First-principles data

monoclinic TiGeO₄ (C2/m, no. 12) by SevenNet-0 (machine-learned potential) → formation energy from the elements -2.34 eV per atom
tetragonal TiAlCu₂ (P4/nmm, no. 129) by GGA-PBEsol → formation energy from the elements -0.21 eV per atom
trigonal Hf₃TiP₄ (P3m1, no. 156) by r2SCAN+rVV10 → formation energy from the elements -1.42 eV per atom
BaSnF4 (Amm2) by r2SCAN meta-GGA → formation energy from the elements -3.26 eV per atom
Pb5Se4Te (Immm) by DFT-LDA (remark: doubtful: it includes the strain energy of another functional's geometry) → formation energy from the elements -0.50 eV per atom
PdAg4Sn (C2/m) by DFT-LDA (remark: doubtful: it includes the strain energy of another functional's geometry) → formation energy from the elements -0.08 eV per atom
rhombohedral Ge₃Bi₂SeTe₅ (R3m, no. 160) by r2SCAN+rVV10 → formation energy from the elements -0.12 eV per atom
Ni2Cu3 (P-3m1) by r2SCAN meta-GGA → formation energy from the elements 0.31 eV per atom
trigonal Cd₃Zn₃S₄Te₂ (P3m1, no. 156) by HSE06 hybrid DFT → formation energy from the elements -0.74 eV per atom
hexagonal Ba₃Sr (P-6m2, no. 187) by DFT-LDA → formation energy from the elements 0.01 eV per atom
orthorhombic K₂LiBi (Cmcm, no. 63) by MS0 → formation energy from the elements -0.44 eV per atom
tetragonal CaY₂InO (P4/mmm, no. 123) by GGA-PBEsol → formation energy from the elements -1.52 eV per atom
rhombohedral gallium(II) sulfide (GaS) (R-3m, no. 166) by r2SCAN+D3(BJ) → formation energy from the elements -0.82 eV per atom; vs experimental value: GaS (P63/mmc): formation enthalpy = -194.1 kJ/mol (298 K)
Ti2RuMoC4 (P2/m) by r2SCAN meta-GGA → formation energy from the elements -0.36 eV per atom
hexagonal PdCu₂Sn₂ (P-6m2, no. 187) by SOGGA → formation energy from the elements -0.18 eV per atom
rhombohedral Cd₆ZnS₇ (R3m, no. 160) by DFT-LDA → formation energy from the elements -0.69 eV per atom